DFT results

PBE predicts that Ba2ScNbO6 (space group P4/mmm) has a volume of 14 Å³/atom.
PBE gives Cr2FeS2Se2 (space group C2/m) (-0.8% biaxial strain in the (001) plane) a volume of 17 Å³/atom.
PBE predicts that Ba3SrH6N2Se12 (space group P-6) (at 8 GPa) has a volume of 20 Å³/atom.
PET-OMat-S+D3(BJ) (machine-learned potential) gives Bi4AsTe4I (space group C2/m) (+2% biaxial strain in the (100) plane) a volume of 33 Å³/atom.